MgNa$_{2}$Sb$_{2}$Zn (Ibam) by r²SCAN+rVV10 shifted to the HSE06 gap → index of refraction along a at a wavelength of 589 nm 3.83, b-axis refractive index at 589 nm 3.46, refractive index n$_{c}$ at 589 nm 4.00
PuRbS$_{3}$Sn (P2$_{1}$/m) by r²SCAN+rVV10 shifted to the HSE06 gap → principal index of refraction at λ = 589 nm with vibration direction 32° from c 2.32, index of refraction at 49° to the a-axis for a wavelength of 589 nm 2.63, n(589 nm, E nearly ⊥ ac) 2.88
Er$_{3}$InNa$_{4}$O$_{8}$ (R$\bar{3}$m) by r²SCAN shifted to the HSE06 gap → n(E ⊥ c) at 589 nm 1.88, refractive index n$_{c}$ at 589 nm 1.79
Cl$_{6}$K$_{2}$PbSn (R3) by r²SCAN+rVV10 shifted to the HSE06 gap → n(E ⊥ c) at 589 nm 1.98, refractive index n$_{c}$ at 589 nm 1.93
tetragonal Cr$_{2}$CuO$_{4}$ (I4$_{1}$/amd) by r²SCAN+U shifted to the HSE06 gap → n(E ⊥ c) at 589 nm 2.80, refractive index n$_{c}$ at 589 nm 3.29
Lu$_{2}$PbSe$_{4}$ (Pnma) by r²SCAN+rVV10 shifted to the HSE06 gap → index of refraction along a at a wavelength of 589 nm 3.13, b-axis refractive index at 589 nm 3.12, refractive index n$_{c}$ at 589 nm 3.14
AtCaCl (C2/m) by r²SCAN shifted to the HSE06 gap + SOC → index of refraction at 15° to the a-axis for a wavelength of 589 nm 1.98, principal index of refraction at λ = 589 nm with vibration direction 36° from c 1.99, b-axis refractive index at 589 nm 2.02
PRhSe (Pmn2$_{1}$) by r²SCAN shifted to the HSE06 gap → index of refraction along a at a wavelength of 589 nm 5.47, b-axis refractive index at 589 nm 5.71, refractive index n$_{c}$ at 589 nm 5.17
Ag$_{2}$KPS$_{3}$Se (Cm) by r²SCAN shifted to the HSE06 gap → index of refraction at 15° to the a-axis for a wavelength of 589 nm 2.37, b-axis refractive index at 589 nm 2.54, principal index of refraction at λ = 589 nm with vibration direction 55° from c 2.56
freieslebenite (AgPbS$_{3}$Sb) by r²SCAN shifted to the HSE06 gap → principal index of refraction at λ = 589 nm with vibration direction 42° from c 3.41, b-axis refractive index at 589 nm 3.59, index of refraction at 41° to the a-axis for a wavelength of 589 nm 3.65
S$_{6}$SbTl$_{3}$Y$_{2}$ (C2/m) by r²SCAN+rVV10 shifted to the HSE06 gap → principal index of refraction at λ = 589 nm with vibration direction 32° from c 3.51, b-axis refractive index at 589 nm 3.61, index of refraction at 14° to the a-axis for a wavelength of 589 nm 3.66
C$_{24}$H$_{30}$Fe$_{4}$O$_{14}$ (P$\bar{1}$) by r²SCAN+rVV10 shifted to the HSE06 gap → index of refraction at 43° to the a-axis for a wavelength of 589 nm 1.18, principal index of refraction at λ = 589 nm with vibration direction 37° from c 1.75, refractive index at 589 nm in a direction 56° from the b axis 1.77
Ag6BrCl5 (P3m1) by r²SCAN+rVV10 shifted to the HSE06 gap → n(E ⊥ c) at 589 nm 2.06, refractive index n$_{c}$ at 589 nm 1.99
Co$_{2}$CuO$_{4}$ (I4$_{1}$/amd) by r²SCAN+U shifted to the HSE06 gap → n(E ⊥ c) at 589 nm 2.65, refractive index n$_{c}$ at 589 nm 2.60
Bi$_{2}$Cs$_{4}$O$_{5}$ (Cm) by r²SCAN+rVV10 shifted to the HSE06 gap → index of refraction along a at a wavelength of 589 nm 1.89, refractive index at 589 nm normal to the ab plane 1.95, b-axis refractive index at 589 nm 1.96
BiTe$_{3}$Y (P2$_{1}$/m) by r²SCAN+rVV10 shifted to the HSE06 gap → index of refraction at 21° to the a-axis for a wavelength of 589 nm 4.31, principal index of refraction at λ = 589 nm with vibration direction 33° from c 4.90, b-axis refractive index at 589 nm 4.89